formula & symmetry & system & functional & ionisation energy [eV] \\
\hline
CdZnS2 & R3m & (11-20) surface, 11.8 Å film & HSE06@PBE & 6.7 \\
InCu₂LaO₄ (010) & C2/m & 3.6-Å-thick slab & r2SCAN & 5.0 \\